Computed values

crystal, space group, case, theory, ⟨dNN⟩ [Å], film thickness measured between the outermost atomic centers [Å], minimum interatomic distance [Å]
Ni4PdSc5, "P4/mmm, tetragonal", "(110) facet, 4.5 Å thick film", r2SCAN meta-GGA, 2.494, 2.392, 2.461